{"formula": "the reaction SiH2N(CH3)2* → N(CH3)2* + SiH2* on Mo(321)", "xc": "harmonic transition-state theory on optB88-vdW//rev-vdW-DF2", "remark": "the same calculation in rev-vdW-DF2 missed its lab check on barriers", "log10 of the forward rate constant in s⁻¹ (200 °C)": 10.1, "log10 of the forward rate constant in s⁻¹ (300 °C)": 10.8, "log10 of the forward rate constant in s⁻¹ (400 °C)": 11.2, "log10 of the backward rate constant in s⁻¹ (300 °C, per site at unit coverages)": 2.8}
{"formula": "decomposition of surface-bound CH₃CNHCH₂ to surface-bound CH₃CNHCH and hydrogen adatom on Ru(0001)", "xc": "harmonic transition-state theory on optB88-vdW//rev-vdW-DF2", "remark": "the same calculation in rev-vdW-DF2 missed its lab check on barriers", "log10 of the forward rate constant in s⁻¹ (200 °C)": 10.7, "log10 of the forward rate constant in s⁻¹ (300 °C)": 11.3, "log10 of the forward rate constant in s⁻¹ (400 °C)": 11.7, "log10 of the backward rate constant in s⁻¹ (300 °C, per site at unit coverages)": 7.6}
{"formula": "the reaction Rh(acac)3* → Rh(CH3C(O)CHC(CH2)O)(acac)2* + H* on Rh(211)", "case": "acac: acetylacetonate", "xc": "harmonic transition-state theory on optB88-vdW//rev-vdW-DF2", "remark": "the same calculation in rev-vdW-DF2 missed its lab check on barriers", "log10 of the forward rate constant in s⁻¹ (200 °C)": 7.0, "log10 of the forward rate constant in s⁻¹ (300 °C)": 7.8, "log10 of the forward rate constant in s⁻¹ (400 °C)": 8.3, "log10 of the backward rate constant in s⁻¹ (300 °C, per site at unit coverages)": -7.6, "log10 of the reaction probability per collision from the gas (300 °C)": 0.0}
{"formula": "the reaction CH3OH* → CH2OH* + H* on Ir(111)", "xc": "harmonic transition-state theory on optB88-vdW//rev-vdW-DF2", "remark": "the same calculation in rev-vdW-DF2 missed its lab check on barriers", "log10 of the forward rate constant in s⁻¹ (200 °C)": 5.9, "log10 of the forward rate constant in s⁻¹ (300 °C)": 7.1, "log10 of the forward rate constant in s⁻¹ (400 °C)": 8.0, "log10 of the backward rate constant in s⁻¹ (300 °C, per site at unit coverages)": 5.7, "log10 of the reaction probability per collision from the gas (300 °C)": -3.4}
{"formula": "CH₃N* dissociation to CH₂N* + H* on Si-terminated RhSi(011), a MnP-type structure indexed with b < a < c", "xc": "harmonic transition-state theory on RPBE//rev-vdW-DF2", "log10 of the forward rate constant in s⁻¹ (200 °C)": 8.7, "log10 of the forward rate constant in s⁻¹ (300 °C)": 9.3, "log10 of the forward rate constant in s⁻¹ (400 °C)": 9.8, "log10 of the backward rate constant in s⁻¹ (300 °C, per site at unit coverages)": 5.3}